First-principles data

| formula | symmetry | theory | volume [Å3/atom] |
|---|---|---|---|
| GdTeI₆ | P1 | r²SCAN | 46.7 |
| CsLa₄Sb₃Se₂ | R3m | HSE | 35.8 |